Computed values

We ran DFT (r2SCAN) on RaSmCdPSe2 (Cmcm) and found that its E_form is -1.62 eV/atom.
When Mg4Au2O3 (P-3m1) is calculated with DFT (r2SCAN), the net magnetic moment μ is 0.00 μB/atom.
We ran DFT (r2SCAN) on rhombohedral Sc6WC6 (R-3) and found that its E_form is -0.56 eV/atom.
We ran DFT (r2SCAN) on the (110) surface plane of cubic Sc2CuAu (Fm-3m) and found that its electron work function is 3.66 eV.
We ran DFT (r2SCAN) on cubic TcN (Pm-3m) and found that its net magnetic moment μ is 0.00 μB/atom.
When the (010) surface plane of orthorhombic TiTa3Si2 (F222) is calculated with DFT (r2SCAN), the surface formation energy is 2.56 J m-2.
When VNi (Pmm2) is calculated with DFT (r2SCAN) (remark: the magnetic order is undecided), the largest site-resolved magnetic moment is 0.81 μ_B, the spontaneous magnetization is 0.30 T and the absolute DOS spin polarization at EF is 0.00 %.
We ran r2SCAN+rVV10 on the (211) surface plane of pyrochlore Ca2Ta2O7 and found that its surface formation energy is 1.98 J m-2.
When a cadmium dopant on an indium site (CdIn) in monoclinic TlInS2 (C2/c) is calculated with the study of a defect (r2SCAN+rVV10, against HSE06's band edges), the mid-gap defect formation energy in the most favourable chemical-potential limit is 0.15 eV.
When BiCuI4 (P4122) is calculated with r2SCAN+rVV10, the ρ is 5.82 g/cm^3, the formation energy with respect to competing phases is 41 meV atom⁻¹ and the cohesion energy is 2.45 eV/atom.
We ran r2SCAN+rVV10 on MgTiPt2Sb2 (I-42d) and found that its E_form is -0.89 eV/atom.
We ran r2SCAN+rVV10 on hexagonal MgHg2 (P6_3/mmc) and found that its ρ is 10.73 g/cm^3, its formation energy with respect to competing phases is 52 meV atom⁻¹, its cohesion energy is 1.21 eV/atom and its density of states at the Fermi level is 0.36 per eV per atom.
We ran DFT (r2SCAN) on Ga8B7N7Cl24 (P1) and found that its V/N is 23.6 Å^3/atom.
When KRuIr3As4 (Pma2) is calculated with DFT (r2SCAN), the incompressibility is 37 GPa.
We ran HSE06, as a correction to r2SCAN on the (001) surface of SrHfO3 (Pnma) (against: GaN) (remark: from the mean of two faces 1.7 eV apart; about 1.9 eV more on a face of like energy) and found that its ionization energy I from DFT-HSE06 is 5.88 eV and its electron affinity (EA) from the HSE06 hybrid functional is 0.03 eV.
We ran DFT (r2SCAN) on tetragonal Co2NbAl (I4/mmm) and found that its shear modulus of elasticity is 106 GPa and its Young modulus is 269 GPa.